First-principles data

compound, space group, system, theory, remark, ionization energy [eV], observed
CuC4N2H4Cl2, -, "mercury substituting for copper (Hg_Cu) in a sheet, 1 out of 4", hybrid DFT (HSE06), -, 6.75, -
Zr2N2O, C2/m, "(010) surface, 8.5 Å film", DFT (PBEsol), -, 4.59, -
Cu2MgSiS2Se2, No. 42, "(110) slab, d_slab = 13.8 Å", DFT (r2SCAN), -, 5.59, -
FeAsTe, P21/c, "(100) surface, 11.2 Å film", DFT (r2SCAN), -, 4.98, -
MgSeO4, No. 82, "(100) slab, d_slab = 5.4 Å", N12-SX, -, 9.61, -
GaB3N3P, No. 156, "(11-20) slab, d_slab = 4.3 Å", rev-vdW-DF2, -, 5.30, -
AuCa2O2Br, No. 166, "(11-20) slab, d_slab = 9.4 Å", HISS+SOC, -, 5.35, -
CdK2Rb2P2, No. 166, "(11-20) slab, d_slab = 5.8 Å", SG4, -, 1.84, -
PoBiBr, No. 156, "sheet, thickness 1 layer", MS2, doubtful, 5.35, -
Ca2GeP2, No. 36, "(100) slab, d_slab = 3.8 Å", WC, -, 2.35, -
MgGe2I6, No. 12, "sheet, 2L", MS0, -, 5.91, -
trigonal InNa3Cl6, No. 163, "(0001) slab, d_slab = 6.2 Å", DFT-LDA, -, 6.95, -
Bi2Sr3, No. 164, "(11-20) slab, d_slab = 8.4 Å", DFT (r2SCAN), -, 3.47, -
Pb4SSe3, No. 12, "(010) slab, d_slab = 6.4 Å", HISS, -, 4.84, -
Sn4GeTe5, I4, "(100) surface, 9.8 Å film", DFT-LDA, -, 4.79, -
TlGdSe2, No. 166, "(11-20) slab, d_slab = 4.1 Å", LDA+U+SOC, -, 5.41, -
galena (PbS), -, "(110) slab, d_slab = 12.5 Å", DFT-LDA, -, 4.81, PbS (Fm-3m): ionisation energy = 5 eV (photoemission threshold)
Sb2Te5, -, sheet, DFT (r2SCAN), -, 5.19, -
CuCd2P2O8, No. 2, "(001) slab, d_slab = 19.5 Å", HISS, -, 8.49, -
Cd2OSe, Pnma, "(100) surface, 6.0 Å film", r²SCAN+D4, -, 5.14, -
Al2MoO6, P42/mnm, "(100) surface, 9.0 Å film", DFT (PBEsol), -, 7.33, -
AsP5, No. 8, "sheet, thickness 1 layer", rev-vdW-DF2, doubtful, 5.11, -
CrNaRb2F6, No. 225, "(110) slab, d_slab = 8.9 Å", hybrid DFT (HSE06), -, 6.89, -
CdI2-type HfSe2, -, "sheet, thickness 1 layer", r²SCAN+D3(BJ), -, 5.90, -
scheelite-type CaMoO4, I41/a, "(001) surface, 5.7 Å film", WC, -, 7.32, -
Hf2ZrTiS8, Pm, "sheet, 1 layer", HSE06+D3, -, 6.84, -
GaIn2P2Sb, No. 8, "(010) slab, d_slab = 4.2 Å", hybrid DFT (HSE06), -, 5.58, -
TiBaO3, No. 12, "(001) slab, d_slab = 12.1 Å", r²SCAN+D3(BJ)-ATM, -, 6.35, -
KInTe2, I4/mcm, "(100) surface, 17.1 Å film", PBEsol+D3, -, 5.39, -
LiO, No. 187, "(11-20) slab, d_slab = 7.8 Å", HSE12, -, 5.28, -
HfTiSSe3, C2/m, "sheet, 1 layer", r²SCAN+D3(BJ), -, 5.69, -
TiCdTeO6, No. 149, "(11-20) slab, d_slab = 5.2 Å", r²SCAN+D3(BJ)-ATM, -, 7.89, -